At the r²SCAN level, the (100) face of monoclinic Zr₂FeNi₆ (#12) shows a work function of 3.9 eV.
According to GGA-PBEsol, the (001) face of orthorhombic NbPt₂ (#71) has a work function of 5.3 eV.
At the r²SCAN level, the (110) face of orthorhombic MnFe₂Ge₃ (#65) shows a work function of 4.6 eV.
According to r²SCAN+rVV10, the (113) face of orthorhombic LaPdCd₂ (#63) has a work function of 3.8 eV.
At the r²SCAN level, the (112̄1) face of hexagonal YRh₅ (#191) shows a work function of 4.5 eV.
According to r²SCAN, the (112̄4) face of trigonal Zr₂Te₃ (#163) has a work function of 4.0 eV.
At the r²SCAN level, the (101̄3) face of hexagonal LaCuSi (#194) shows a work function of 3.0 eV.
At the r²SCAN level, the (101̄0) face of Ni3Sn-type La₃Al (#194) shows a work function of 2.8 eV.